Task: estimate the r2SCAN+rVV10 result for the (101) Ag$_2$CuAsSe$_4$ surface (space group I$\bar{4}$2m, no. 121) (remark: perhaps lowered by a distortion).
Answer: surface formation energy 0.38 J/m^2

Task: estimate the r2SCAN meta-GGA result for the (012) Pd$_3$Sb surface (space group Pmmn, no. 59).
Answer: surface formation energy 1.11 J/m^2

Task: estimate the r2SCAN meta-GGA result for the (111) Zr$_2$AuSb$_3$ surface (space group P$\bar{4}$m2, no. 115).
Answer: surface formation energy 0.90 J/m^2

Q: What does r2SCAN meta-GGA give for the (31-1) surface of Hf2NiGa3 (space group Cm) (no spin)?
A: The surface formation energy is 1.68 J/m^2.

Q: What does r2SCAN meta-GGA give for the (110) Cu$_3$AlS$_4$ surface (space group P$\bar{4}$3m, no. 215)?
A: The surface formation energy is 0.62 J/m^2.

Task: estimate the r2SCAN+rVV10 result for the (102) CuHg$_2$GaSe$_4$ surface (space group I$\bar{4}$, no. 82).
Answer: surface formation energy 0.44 J/m^2

Task: estimate the r2SCAN meta-GGA result for the (116) TbMn$_2$Si$_2$ surface (space group I4/mmm, no. 139).
Answer: surface formation energy 1.59 J/m^2

Q: What does r2SCAN meta-GGA give for the (100) W$_3$Re surface (space group Pm$\bar{3}$n, no. 223)?
A: The surface formation energy is 3.46 J/m^2.

Task: estimate the r2SCAN+rVV10 result for the (11$\bar{2}$0) SbTe$_2$ surface (space group P$\bar{3}$m1, no. 164) (remark: perhaps lowered by a distortion).
Answer: surface formation energy 0.29 J/m^2

Task: estimate the r2SCAN+rVV10 result for the (210) FeB-type LaCu surface.
Answer: surface formation energy 1.10 J/m^2

Task: estimate the r2SCAN meta-GGA result for the (0001) ordered Mg$_{0.125}$Cd$_{0.875}$O surface (space group P3m1, no. 156) (remark: may be polar).
Answer: surface formation energy 1.15 J/m^2

Task: estimate the r2SCAN+rVV10 result for the (110) surface of Ga4GeSb2Te (space group I-4).
Answer: surface formation energy 0.74 J/m^2

Task: estimate the r2SCAN meta-GGA result for the (101) Y$_{12}$Cu$_5$Bi surface (space group Immm, no. 71).
Answer: surface formation energy 1.00 J/m^2

Q: What does r2SCAN meta-GGA give for the (20-21) surface of ZrTiAs2 (space group P63mc)?
A: The surface formation energy is 1.25 J/m^2.

Q: What does r2SCAN meta-GGA give for the (103) surface of BaCu9Sn4 (space group I4/mcm)?
A: The surface formation energy is 1.02 J/m^2.

Q: What does r2SCAN meta-GGA give for the (021) TiV$_2$N surface (space group C222$_1$, no. 20)?
A: The surface formation energy is 2.90 J/m^2.